DFT results

Formula; Case; Method; Remark; N(EF) in cation plane 7 [per eV per cation]; N(EF) in cation plane 8 [per eV per cation]
a shorted capacitor of wurtzite Al0.67Sc0.33N (0001) on Pt(111) and under Pd(111); 8 cation planes thick, ordered alloy with zigzag chains of the rarer cation, fcc Pt and fcc Pd strained to fit the film, abrupt single-domain model, polarized toward the top interface, planes counted from the interface that the polarization points away from; r2SCAN+rVV10; not checked against measurements; 0.011; 0.018
a shorted capacitor of wurtzite Al0.67Sc0.33N (0001) on Mo(110) and under Al(111); 8 cation planes thick, ordered alloy with zigzag chains of the rarer cation, bcc Mo and fcc Al strained to fit the film, abrupt single-domain model, polarized away from the top interface, planes counted from the interface that the polarization points away from; r2SCAN+rVV10; "not checked against measurements; an electrode reconstructed"; 0.011; 0.053